Calculated properties

When SiH2I2* → SiHI2* + H* on Si-terminated C54-TiSi2(111) with preadsorbed N(CH3)2 at 3.7 nm⁻² (supercell area of 1.36 nm²) is calculated with optB88-vdW//rev-vdW-DF2 (remark: the same calculation in rev-vdW-DF2 missed its lab check on clean surfaces' barriers), the TS energy vs. gas-phase reactant is 0.43 eV.
We ran rev-vdW-DF2 on the reaction Co(cyclo[C(CHCH3)CHCHCHCH])* → Co* + cyclo[C(CHCH3)CHCHCHCH]* on Co/Si-terminated CoSi2(110) (remark: this method puts whole depositions too far uphill; the surface itself rearranges) and found that its ΔEr (each adsorbed species calculated separately) is -0.47 eV.
When a (111)-oriented BaTiO3/BaSnO3 perovskite superlattice (period of 3 + 1 cation planes, relaxed to zero stress, space group C2, axes apc ≤ bpc ≤ cpc) is calculated with DFT (PBEsol) (remark: the same calculation in PBEsol on the r2SCAN+rVV10 structure missed its lab check), the ion-clamped dielectric constant in the a direction is 5.88, the optical dielectric constant along the b axis is 5.77 and the high-frequency relative permittivity parallel to the c axis is 5.77.
We ran rev-vdW-DF2 on the band of the skeletal bend at C bonded to O and W (mixed with the skeletal bend at C bonded to O, two Ru and W; skeletal bend at W bonded to five C and four Ru; the lower in wavenumber of 2 such; 2 modes per cell) at the reacting site before the step W(CO)5* → W(CO)4* + CO* (earlier: W(CO)6 dissociates at its bond to CO) on bare Ru(0001) (1.0 nm² cell) (remark: not checked against measurements) and found that its surface-normal component of the infrared intensity per cell is 1.9 km/mol.
When an O atom (bonded to 1 In and 3 Zn; 2.75 Å from the defect) at an O vacancy (charge +2; the missing O was bonded to 2 In and 2 Zn; nearest metals Zn at 2.1 Å, Zn at 2.5 Å, In at 2.5 Å, Zn at 2.9 Å and In at 2.9 Å) in amorphous indium-zinc oxide (1:3 In:Zn) is calculated with r2SCAN meta-GGA (remark: such values missed their lab check; a learned potential made the glass; includes a lasting rearrangement of the glass), the ¹⁷O quadrupolar coupling constant C_Q is -2.31 MHz and the EFG asymmetry parameter η is 0.78.
We ran HSE06 hybrid DFT on a Pd_La center in rhombohedral LaAlO3 (R-3c, No. 167) and found that its d_min(Pd–O), q = -2 is 2.32 angstrom, its Pd dopant offset from the lattice site at q = -2 is 0.38 angstrom, its d_min(Pd–O), q = -3 is 2.66 angstrom and its Pd dopant offset from the lattice site at q = -3 is 0.04 angstrom.
When the elementary step SiH4* → SiH3* + H* on the Si termination of Mo3Si(110) at 7.4 nm⁻² Br precoverage (supercell area of 1.35 nm²) is calculated with harmonic transition-state theory on optB88-vdW//rev-vdW-DF2 (remark: the same calculation in rev-vdW-DF2 missed its lab check on clean surfaces' barriers), the log10 k_fwd (s⁻¹) at 200 °C is 1.9, the log10 k_fwd (s⁻¹) at 300 °C is 3.4, the log10 k_fwd (s⁻¹) at 400 °C is 4.5 and the log10(sr) at 300 °C, with sr the reactive sticking coefficient without blocking by the layer is -8.2.
We ran RPBE//rev-vdW-DF2 on CH2CCHCHCHCCH adsorbed on Rh(100) (remark: the same calculation in rev-vdW-DF2 missed its lab check on binding energies) and found that its adsorption free energy in the harmonic approximation at 200 °C and 10 Pa is -2.65 eV, its adsorption free energy in the harmonic approximation at 300 °C and 10 Pa is -2.29 eV and its adsorption free energy in the harmonic approximation at 400 °C and 10 Pa is -1.94 eV.
We ran r2SCAN molecular dynamics on the recoil ejection of HfS from the surface of (001) face of monoclinic HfO2, reconstructed while bare and then modified by O-to-S exchange at 11.4 per nm² (collective outward surface-normal recoil of 19.54 eV on HfS with its co-shared ligands, 2 Hf-O, 4 Hf-S and 2 S-Hf substrate bonds, Hf 1.36 Å below the highest atom, 1.06 nm² cell, 0 K, one trajectory) and found that its spin magnetic moment within the atom-centered spheres of the HfS at 13.79 fs into the trajectory is 0.00 Bohr magnetons, its spin magnetic moment within the atom-centered spheres of the HfS at 25.1 fs into the trajectory is 0.00 Bohr magnetons, its spin magnetic moment within the atom-centered spheres of the HfS at 39.41 fs into the trajectory is 0.00 Bohr magnetons, its spin magnetic moment within the atom-centered spheres of the HfS at 54.77 fs into the trajectory is 0.00 Bohr magnetons, its spin magnetic moment within the atom-centered spheres of the HfS at 70.55 fs into the trajectory is 0.00 Bohr magnetons and its spin magnetic moment within the atom-centered spheres of the HfS at 86.11 fs into the trajectory is 0.00 Bohr magnetons.
We ran LC-ωPBE-D3(BJ)/SMD//B3LYP-D4 on the aqueous-phase reaction between SiF3(AsH2) and H2O forming SiF3(OH) and AsH3 (in pure water, 1 M undissociated molecules, continuum solvation only) (remark: checked against only a few measurements) and found that its free energy of reaction ΔGr (T = 25 °C) is -75.3 kJ/mol.
When the aqueous reaction H3PO4 + Al(OH)2(PH2)(H2O) → P(O)(OH)2(OAl(OH)2(H2O)) + PH3 (undissociated molecules at 1 mol/L in pure water, no explicit solvent) is calculated with r2SCAN-D4/SMD//B3LYP-D4 (remark: checked against only a few measurements), the free energy of reaction ΔGr (T = 25 °C) is -131.7 kJ/mol.
We ran DD-PBE0 on r2SCAN geometries on an extra Mg atom in amorphous Na2Si2O5 (mean over cells' lowest sites) (remark: not checked against measurements; a learned potential made the glass; a charge between them is left out, as it didn't stay on the guest) and found that its (2+/0) CTL above the VBM is 6.07 eV.
We ran r2SCAN+rVV10 on Si2Cl6 on an initially clean (10-10) surface of AlN (intact molecule, surface coverage 1.08 nm^-2) (remark: at best metastable, as a reacted form is lower in r2SCAN+rVV10) and found that its E_def,surf is 0.08 eV, its ΔE_def of the adsorbate is 0.35 eV, its E_int between the deformed adsorbate and surface is -1.51 eV and its non-local van der Waals contribution to the adsorption energy is -0.58 eV.
We ran HSE06//r2SCAN+rVV10 on m-WO3(001), initially bare, θ(HF) = 2.8 nm⁻² (1.08 nm² supercell) and found that its vacuum-referenced VBM of the slab's upper half is -9.22 eV and its CBM of the slab's upper half vs. vacuum is -6.21 eV.
When the aqueous conversion of [Mg(C10H12N2O8)(H2O)]²⁻ (distorted octahedral, singlet, ligand bound by 2 amine N and 3 carboxyl O) to [Mg(C10H12N2O8)]²⁻ (octahedral, singlet, ligand bound by 2 amine N and 4 carboxyl O) (balanced by liquid water; ligand, in any protonation state: ethylenediaminetetraacetate) is calculated with PBE0-D3(BJ)/SMD//B3LYP-D4 with no outer waters (remark: not checked against measurements), the standard Gibbs free energy change at 25 °C is -11.9 kJ/mol.
When HfO2 (Pca2₁) doped with Ti at 12.5% of the cation sublattice (film orientation (111), biaxial strain +2%, one Hf28Ti4O64 SQS, switching path: uniform, polar ↔ spacer layer swap) is calculated with DFT-LDA (remark: the same calculation in r2SCAN+rVV10 missed its lab check; real films switch at far lower fields), the intrinsic Ec from the steepest slope of the path (forward) is 12.8 MV/cm and the backward intrinsic coercive field (maximum-slope estimate from the switching path) is 12.5 MV/cm.
When a Ga atom (neighbours O at 1.81, 1.83, 1.86 and 1.88 Å; nearest metal Zn at 3.01 Å) in amorphous 3:1:1 indium-gallium-zinc oxide (quenched, defect-free, sample ID 8) is calculated with HSE06 ΔSCF on r2SCAN geometries (remark: not checked against measurements; a learned potential made the glass), the Ga 2p core-level shift (CLS) from the mean Ga binding energy in the pristine film is -0.36 eV.
When an O atom (bonded to 3 In and 1 Zn; 3.97 Å from the defect) at an O vacancy holding two H (charge 0; as two H on metals; the missing O was bonded to 2 In, 1 Ga and 1 Zn; nearest metals Zn at 2.1 Å, Ga at 2.1 Å, In at 2.2 Å, In at 2.3 Å and In at 3.4 Å) in amorphous 5:1:3 indium-gallium-zinc oxide is calculated with r2SCAN meta-GGA (remark: such values missed their lab check; a learned potential made the glass), the ¹⁷O quadrupolar coupling constant C_Q is 2.09 MHz and the EFG asymmetry parameter η is 0.73.
When a Mn_Si center in sinoite (Si2N2O) (charge -1, spin 2, about C1 symmetry, nucleus: O with 1 Si at 1.60 Å and 1 Mn at 1.81 Å, 1.81 Å from the atom with the most spin) is calculated with DD-PBE0 on HSE06 geometries, the ¹⁷O hyperfine coupling (Axx + Ayy + Azz)/3 is -1.81 MHz, the A_dip(¹⁷O) (A∥ = A_iso + 2A_dip) is 2.56 MHz, the nuclear quadrupole coupling constant of ¹⁷O is -3.54 MHz and the atomic spin population (Voronoi partitioning) is 0.072 electrons.
When the gas-phase ligand exchange Ru(Me-amd)2(CO)2 + SiH2I2 → Ru(Me-amd)I(CO)2 + SiH2IN(C(CH3)(NCH3))(CH3) (Me-amd: N,N'-dimethylacetamidinate) is calculated with ωB97M-V//ωB97X-D3(BJ) (remark: not checked against measurements; the saddle lies below the separated products), the activation enthalpy at 298 K relative to the separated reactants on the singlet surface is -19.4 kJ/mol.
We ran rev-vdW-DF2 on the band of the W-O stretch of O bonded to Mo and W (mixed with the Mo-O stretch of O bonded to Mo and W; one mode per cell) at the reacting site after the step MoO2Cl2 → MoOCl2* + O* on W(110) with no preadsorbed species (1.1 nm² surface cell) (remark: the product may have lower forms) and found that its ⟨d⟩ of the stretching bonds is 1.967 angstrom.
We ran rev-vdW-DF2 on MoO2I2* + Si* -> MoO2I* + SiI* on Mo (111) (remark: this method missed its lab check; a bond is so stretched that an adsorbate may be little more than its pieces; no saddle, and the path may rise further; a reactant or product has no intact minimum) and found that its barrier along the proposed path, relative to the separately adsorbed reactants is 1.27 eV.
We ran r2SCAN meta-GGA on H at an interstitial site in amorphous In-Si-Zn oxide (In:Si:Zn = 3:1:2 at. ratio) (charge -1, with H bonded to In at 2.00 Å, Zn at 2.00 Å, In at 2.17 Å, and 2.42 Å from the nearest O) (remark: a learned potential made the glass; this method's wavenumbers just missed their lab check) and found that its harmonic ν_max of H is 1223 1/cm and its net atomic charge of H from Bader analysis is -0.50 e.
We ran HSE06 hybrid DFT on the P_Si–Vac_Hf pair in hafnon (HfSiO4) (lowest-energy configuration for each charge state) (remark: not checked against measurements) and found that its shift of the defect formation energy on -1.5% hydrostatic volume change, q = -1, Fermi level pinned at the valence band maximum is 66 meV, its shift of the defect formation energy on +1.5% hydrostatic volume change, q = -1, Fermi level pinned at the valence band maximum is -125 meV, its strain-induced shift in formation energy under -2% in-plane biaxial strain on (001), q = -1, EF = E_VBM is -32 meV, its strain-induced shift in formation energy under +2% in-plane biaxial strain on (001), q = -1, EF = E_VBM is -336 meV, its ΔE_form (-1% strain, uniaxial stress ∥ [100], q = -1, EF at VBM, most stable orientation) is -48 meV and its ΔE_form (+1% strain, uniaxial stress ∥ [100], q = -1, EF at VBM, most stable orientation) is -123 meV.